Calculated properties

r2SCAN meta-GGA gives LiLuPt$_3$Be$_{13}$ (space group #44) a net magnetic moment μ of 0.00 μB/atom.

r2SCAN meta-GGA predicts that Hf₄OsReRh₂ (space group P4/mmm) has a net magnetic moment μ of 0.00 μB/atom.

r2SCAN meta-GGA gives AgAuInGaTe$_3$Se (space group #1) a net magnetic moment μ of 0.00 μB/atom.

r2SCAN meta-GGA predicts that Na$_3$BeF$_5$ (space group #140) has a net magnetic moment μ of 0.00 μB/atom.

r2SCAN meta-GGA predicts that ordered In$_{0.875}$Ga$_{0.125}$Se (space group #160) has a net magnetic moment μ of 0.00 μB/atom.

r2SCAN+rVV10 predicts that Ba2BiGeO6 (space group Fm-3m) has a net magnetic moment μ of 0.00 μB/atom.

r2SCAN meta-GGA predicts that ordered In$_{0.25}$Ga$_{0.75}$N (space group #31) has a net magnetic moment μ of 0.00 μB/atom.

r2SCANh predicts that LiVO$_3$ (space group #161) has a net magnetic moment μ of 0.00 μB/atom.

r2SCAN+rVV10 gives Ba$_2$BiO (space group #227) a net magnetic moment μ of 0.00 μB/atom.

r2SCAN+U gives VSiO3 (space group R-3) a net magnetic moment μ of 0.00 μB/atom.

r2SCAN meta-GGA gives Sc3ZnB4 (space group Pmmm) a net magnetic moment μ of 0.00 μB/atom.

r2SCAN meta-GGA predicts that Pa$_2$Fe$_3$Co (space group #8) (remark: the magnetic order is undecided) has a net magnetic moment μ of 0.00 μB/atom.